{"formula": "AuNa2PO4", "sg": "I-42m", "xc": "DFT-PBEsol", "formation energy [eV per atom]": -1.66}